Formula & Space group & Theory & Result \\
\hline
rhombohedral Th2Fe7 & R-3m & DFT-r2SCAN & density ρ 9.86 g/cc; energy above the lowest-energy combination of other phases 35 meV atom⁻¹; E_coh per atom 4.91 eV atom⁻¹; density of states at the Fermi energy 0.76 per eV per atom \\
Sr7CoMn4Sb4O24 & P1 & DFT-HSE06 & density ρ 5.93 g/cc; energy above the lowest-energy combination of other phases 45 meV atom⁻¹ \\
CaTl2 & P63/mmc & r2SCAN+rVV10 & density ρ 8.81 g/cc; energy above the lowest-energy combination of other phases 1 meV atom⁻¹; E_coh per atom 2.69 eV atom⁻¹; density of states at the Fermi energy 0.21 per eV per atom \\
CaCuGe & P-6m2 & DFT-r2SCAN & density ρ 4.90 g/cc; energy above the lowest-energy combination of other phases 21 meV atom⁻¹; E_coh per atom 3.78 eV atom⁻¹; density of states at the Fermi energy 0.36 per eV per atom \\
Hf4AlC3 & P63/mmc & DFT-r2SCAN & density ρ 11.07 g/cc; energy above the lowest-energy combination of other phases 1 meV atom⁻¹; E_coh per atom 7.48 eV atom⁻¹; density of states at the Fermi energy 0.16 per eV per atom \\
AgPdO2 & P2/m & DFT-r2SCAN & density ρ 7.75 g/cc; energy above the lowest-energy combination of other phases -26 meV atom⁻¹; E_coh per atom 3.60 eV atom⁻¹ \\
Ca2Sb2O7 & Fd-3m & DFT-r2SCAN & density ρ 5.23 g/cc; energy above the lowest-energy combination of other phases 27 meV atom⁻¹; E_coh per atom 4.98 eV atom⁻¹ \\
PdCr2O6 & Pnnm & DFT-r2SCAN & density ρ 5.52 g/cc; energy above the lowest-energy combination of other phases 68 meV atom⁻¹; E_coh per atom 4.68 eV atom⁻¹ \\
AsTeSe2 & P1 & r2SCAN+rVV10 & density ρ 4.70 g/cc; energy above the lowest-energy combination of other phases 67 meV atom⁻¹; E_coh per atom 2.77 eV atom⁻¹ \\
Zr2TcAl3 & P63/mmc & DFT-r2SCAN & density ρ 5.75 g/cc; energy above the lowest-energy combination of other phases -21 meV atom⁻¹; E_coh per atom 5.34 eV atom⁻¹; density of states at the Fermi energy 0.53 per eV per atom \\
Er3CuGa2Al3 & P-62m & DFT-r2SCAN & density ρ 7.59 g/cc; energy above the lowest-energy combination of other phases -50 meV atom⁻¹; density of states at the Fermi energy 0.46 per eV per atom \\
KIrS2 & R-3m & DFT-r2SCAN & density ρ 6.14 g/cc; energy above the lowest-energy combination of other phases -48 meV atom⁻¹; E_coh per atom 4.35 eV atom⁻¹ \\